Calculated properties

GGA-PBE gives BaPbTi2O6 (No. 123) (in the SrPbTi2O6 lattice) (remark: doubtful) a CBM effective mass of 0.65 m₀.
GGA-PBE gives ordered Hf0.25Zr0.75O2 (No. 47) a CBM effective mass of 0.85 m₀.